Simulation summary

Within GGA-PBEsol, Ru₃₆Si₂₄N₄₀ (amorphous) (liquid-quenched) (remark: some light atoms bonded to each other; its elements have begun to separate, so it may depend on the cell's size; not fully relaxed; a learned potential made the glass) is found to have a typical distance from Si to the nearest Si of 2.83 Å, a typical distance from Si to the nearest Ru of 2.43 Å, a typical distance from Si to the nearest N of 1.73 Å, a typical distance from Ru to the nearest Ru of 2.60 Å, a typical distance from Ru to the nearest N of 1.96 Å and a typical distance from N to the nearest N of 2.67 Å.